DFT results

B6Ir8PdZn in Pmmm
functional: r²SCAN
reflectance (450 nm): 47 %
reflectance (550 nm): 45 %
reflectance (633 nm): 48 %
reflectance (650 nm): 49 %